HSE gives tetragonal MgSb2 (#98) a formation energy from the elements of -0.26 eV atom⁻¹.

HSE gives NbPtS3Se (P3m1) a D(E) averaged from about 0.2 eV below to about 0.2 eV above E_F of 0.321 states/eV per atom.